Calculated properties

Crystal	Space group	Theory	Remark	Result
SrCa3Ag4	P3m1	PBEsol	without LO-TO splitting	maximum zone-center phonon frequency (no LO-TO splitting) 186 cm^-1
tetragonal Au4Si	I4/m	r2SCAN	-	cell volume per atom 17 Å³/atom
tetragonal Pd4Cd3Al	I4/mmm	MACE-MPA-0 (machine-learned potential)	-	cell volume per atom 17 Å³/atom
triclinic C4H5BrClN3	P-1	HSE06+D3	-	maximum distance from Br to its first-shell neighbors 1.869 Å
tetragonal Ni3Pt4Cu	P4/mmm	GAM	-	magnetization M 0.5 μ_B/atom
cubic KLaHf2O6	Fm-3m	LAK	doubtful: it includes the strain energy of another functional's geometry	ΔE (vs. Amm2 phase) 83.70 meV per atom
tetragonal CsCuF3	P4/mbm	PBEsol	doubtful	cell volume per atom 16 Å³/atom
monoclinic Sr2CoN2O8	C2/m	optPBE-vdW	-	largest local magnetic moment (spin contribution) 2.516 μB